Calculated properties

| Compound | System | Method | Remark | Result |
|---|---|---|---|---|
| bond scission HCOOH(a) → CHOH(a) + O(a) on Ru(0001) with an ethylbenzene adlayer of 1.3 molecules/nm² | 1.59 nm² cell, PhEt: ethylbenzene | optB88-vdW//rev-vdW-DF2 | the same calculation in rev-vdW-DF2 missed its lab check on clean surfaces' barriers | activation energy (E<sub>a</sub>) relative to the adsorbed reactant state 0.54 eV |
| dissociation step *CH<sub>2</sub>NH → *CH<sub>2</sub> + *NH on the (110) facet of IrAl terminated by both Al and Ir | - | RPBE//rev-vdW-DF2 | - | activation energy (E<sub>a</sub>) relative to the adsorbed reactant state 1.02 eV; apparent activation barrier, referenced to the gas-phase reactant 0.18 eV |
| dissociation of adsorbed Si<sub>2</sub>H<sub>6</sub> into 2 adsorbed SiH<sub>3</sub> on Mo(110) at a F precoverage of 10.7 nm⁻² | 1.12 nm² cell | r2SCAN+rVV10//rev-vdW-DF2 | the same calculation in rev-vdW-DF2 missed its lab check on clean surfaces' barriers; the layer rearranges into a higher form than its reference, and a lower one may exist; an adsorbed state may be short-lived; it may split as it lands; the layer has a lower arrangement that the search missed; only an estimate, as no saddle converged; further bonds break past the saddle | activation energy (E<sub>a</sub>) relative to the adsorbed reactant state 0.02 eV |
| reaction HMe-amd* → Me-amd* + H* on Rh(111) | HMe-amd: N,N'-dimethylacetamidine, Me-amd: N,N'-dimethylacetamidinate | RPBE//rev-vdW-DF2 | - | activation energy (E<sub>a</sub>) relative to the adsorbed reactant state 0.46 eV; apparent activation barrier, referenced to the gas-phase reactant 0.26 eV |
| reaction C2* → 2 C* on Si-terminated tetragonal MoSi2(112) | - | rev-vdW-DF2 | this method missed its lab check; the surface itself rearranges; a much lower path may exist | activation energy (E<sub>a</sub>) relative to the adsorbed reactant state 2.01 eV |
| SiCl<sub>2</sub>CH<sub>3</sub>* → CH<sub>3</sub>* + SiCl<sub>2</sub>* on the Si-terminated TiSi(210) surface (b < c < a) | - | RPBE//rev-vdW-DF2 | - | activation energy (E<sub>a</sub>) relative to the adsorbed reactant state 1.34 eV |
| Ir(CH<sub>2</sub>CHCH<sub>2</sub>)<sub>2</sub>(CH<sub>2</sub>CHCH)(a) → Ir(CH<sub>2</sub>CHCH<sub>2</sub>)<sub>2</sub>(a) + CH<sub>2</sub>CHCH(a) on the iridium (211) surface | - | r2SCAN+rVV10//rev-vdW-DF2 | the same calculation in rev-vdW-DF2 missed its lab check | activation energy (E<sub>a</sub>) relative to the adsorbed reactant state 0.20 eV |
| the reaction SiClCH3* → CH3* + SiCl* on Co/Si-terminated CoSi(100) | - | optB88-vdW//rev-vdW-DF2 | the same calculation in rev-vdW-DF2 missed its lab check | activation energy (E<sub>a</sub>) relative to the adsorbed reactant state 1.06 eV |
| reaction CH3NH2* → CH3* + NH2* on Si/Ti-terminated C54-TiSi2(131) (axes a < b < c) | - | RPBE//rev-vdW-DF2 | - | activation energy (E<sub>a</sub>) relative to the adsorbed reactant state 2.16 eV; apparent activation barrier, referenced to the gas-phase reactant 1.11 eV |
| the reaction AlH3(N(CH3)3)* → AlH3* + N(CH3)3* on Al/Sc-terminated Al3Sc(111) precovered with 16.4 Al per nm² | 1.16 nm² cell | r2SCAN+rVV10//rev-vdW-DF2 | the same calculation in rev-vdW-DF2 missed its lab check on clean surfaces' barriers; the surface itself rearranges; the layer rearranges into a lower form than its reference; only an estimate, as no saddle converged | activation energy (E<sub>a</sub>) relative to the adsorbed reactant state 0.77 eV; apparent activation barrier, referenced to the gas-phase reactant -0.50 eV; transition-state destabilisation relative to the clean surface, both energies referenced to the gas (positive = less stable) 0.36 eV |
| reaction HiPr-amd* → iPr-amd* + H* on Si-terminated NiSi2(111) | HiPr-amd: N,N'-diisopropylacetamidine, iPr-amd: N,N'-diisopropylacetamidinate | rev-vdW-DF2 | this method missed its lab check | activation energy (E<sub>a</sub>) relative to the adsorbed reactant state 0.80 eV; apparent activation barrier, referenced to the gas-phase reactant -0.63 eV |
| loss of one H atom from adsorbed CH<sub>3</sub>NC(CH<sub>3</sub>)O to the Ni(111) surface, leaving CH<sub>3</sub>C(O)NCH<sub>2</sub>* and H* | - | RPBE//rev-vdW-DF2 | - | activation energy (E<sub>a</sub>) relative to the adsorbed reactant state 1.00 eV |
| the reaction Ru(PF3)2* → Ru(PF3)* + PF3* on Ru/Si-terminated CsCl-type RuSi(110) | - | rev-vdW-DF2 | this method missed its lab check; an earlier saddle may be higher | activation energy (E<sub>a</sub>) relative to the adsorbed reactant state 1.27 eV |